Task: estimate the r²SCAN with semicore states result for an O atom (bonded to 1 In and 2 Ga at 1.85 to 2.15 Å) in amorphous InGaZnO4 of low density (4.75 g/cm³) (defect-free, quenched sample 5) (remark: such values missed their lab check; a learned potential made the glass).
Answer: quadrupole coupling C_Q of ¹⁷O 5.32 MHz